[LDA on r2SCAN+rVV10 geometries] freestanding (111)-oriented nonpolar Pbcn ZrO2 thin film with a thickness of 5 cation layers, indices referred to a 5.0 × 5.6 × 5.2 Å cell, in-plane lattice parameters optimized, as-cut areas used, clean surfaces (remark: not checked against measurements): bulk energy of the parent phase with respect to monoclinic P21/c bulk = 198.1 meV per cation
[r2SCAN+rVV10//rev-vdW-DF2] the reaction SiI2OC(CH3)(CHC(CH3)(O))* → SiIOC(CH3)(CHC(CH3)(O))* + I* on Si-terminated NiSi2(111) (remark: not checked against measurements): reaction energy with each species adsorbed separately = -0.31 eV
[HSE06] ZnO:Se (wurtzite, 8.33% of anion sites substituted), Zn48O44Se4 periodic cell, no epitaxial constraint, relaxed lattice (remark: the same calculation in r2SCAN+rVV10 missed its lab check): optical dielectric constant normal to the c-axis = 4.03, high-frequency relative permittivity ε_∞ along c = 4.20
[PBEsol ΔSCF on r2SCAN+rVV10 geometries] Mo(110)-(2×1) with 0.5 ML of O in threefold hollow sites, O atom (bonded to C, and to 2 Mo of the surface) of intact adsorbed RuCpEt(CO)2, surface coverage 0.89 nm⁻² (remark: its lab check passed, but had no case like this): O 1s core-level binding energy relative to E_F (calibrated against one experimental peak) = 531.83 eV
[LAK on r2SCAN geometries] amorphous In-Ga-Zn-O (In:Ga:Zn = 4:1:1), In atom (with a share of the trapped electrons; neighbours O at 2.15, 2.21, 2.24 and 2.35 Å; nearest metal Ga at 2.71 Å; 4.44 Å from the defect) at an O vacancy holding one H (charge -1; as H on metal; the missing O was bonded to 2 In and 2 Ga; nearest metals Ga at 1.8 Å, Ga at 2.2 Å, In at 2.3 Å, In at 2.3 Å and Ga at 3.4 Å) (remark: such values missed their lab check, which had only other elements; a learned potential made the glass; the structure isn't a minimum in HSE06; it may ionize in a larger cell; metals trap two of the electrons, and in HSE06 such forms are almost never as stable as charge +1): C_Q (e²qQ/h) of ¹¹⁵In = -248 MHz, electric field gradient asymmetry parameter = 0.57
[PBEsol (partly with r2SCAN force constants) + T-matrix and Boltzmann transport] beta-Si3N4 (P63/m), interstitial Mg, charge +2, no free-carrier scattering, 1e20 defects/cm³, averaged over directions (remark: the same calculation in r2SCAN missed its lab check on dopants that give free carriers; the defect's scattering is probably a little low; this method makes the pure crystal's conductivity far too high; a defect's relative effect may be much too large; rough, as an atom is too loosely held to be harmonic): suppression of the phonon thermal conductivity at 300 K = 28 %
[r2SCAN+rVV10] bilayer α-In2Se3 with oppositely polarized layers (tetrahedral sides outward) in AbBcA BaCcB registry, biaxially strained by +4%, stacking written from the bottom layer up, anion sites capitalized (remark: not checked against measurements): VBM relative to the vacuum level above (at 0.44 of the way from Γ to K) = -5.306 eV, layer-resolved VBM weight (layer 1, numbered bottom to top) = 50 %, layer-resolved VBM weight (layer 2, numbered bottom to top) = 50 %, conduction band minimum at Γ relative to the top vacuum level = -4.752 eV, fraction of the CBM probability density in layer 1 from the bottom = 51 %, fraction of the CBM probability density in layer 2 from the bottom = 49 %
[ωB97X-D3(BJ)] SiHCl3 + Al(CH3)3 → SiHCl2CH3 + Al(CH3)2Cl (gas-phase ligand exchange): ΔS of reaction at 1 bar and 298 K = 11.0 J/(mol K), zero-point energy correction to the reaction enthalpy = 4.6 kJ/mol